PtMo3Se4Te4 [R3m, no. 160] | PET-MAD-S 1.6 (machine-learned potential) | C44: 26.39 GPa | highest phonon frequency at q = 0 for the cell used in the calculation: 308.7 cm⁻¹ | Voigt-Reuss-Hill Poisson ratio ν_VRH: 0.288 | speed of sound (longitudinal, polycrystalline): 3.664 km/s | transverse elastic wave velocity in the polycrystal: 1.998 km/s | θ_D^el: 232.0 K
UPtGa [P-62m] | MACE-MPA-0 (machine-learned potential) | C44: 60.93 GPa | Voigt-Reuss-Hill Poisson ratio ν_VRH: 0.350
Sn2CuAuPd [P3m1, no. 156] | MACE-MPA-0 (machine-learned potential) | C44: 15.30 GPa | Voigt-Reuss-Hill Poisson ratio ν_VRH: 0.423 | speed of sound (longitudinal, polycrystalline): 3.248 km/s | transverse elastic wave velocity in the polycrystal: 1.189 km/s | θ_D^el: 149.7 K
PdNiIn3 [P-3m1] | PET-OMat-S (machine-learned potential) | C44: 40.27 GPa | Voigt-Reuss-Hill Poisson ratio ν_VRH: 0.315 | speed of sound (longitudinal, polycrystalline): 3.974 km/s | transverse elastic wave velocity in the polycrystal: 2.064 km/s | θ_D^el: 255.4 K